- Nb_5 cluster on TiN(111) with NH at 100% of the next-layer N sites: r2SCAN+rVV10 (remark: an idealized termination; this method missed its lab check; reactions weren't searched for, so a lower one may exist) ΔE (surface-bond-breaking vs lowest-energy intact configuration) -9.92 eV